{"formula": "Pd2IrSc8", "sg": "C2/m", "xc": "r²SCAN", "elastic shear modulus [GPa]": 31.4, "modulus of elasticity in tension [GPa]": 84.2, "Poisson ratio (ν)": 0.34, "crystallographic density D_x [g/cc]": 5.57, "hydrostatic bulk modulus [GPa]": 87.6, "universal anisotropy index A^U": 0.24}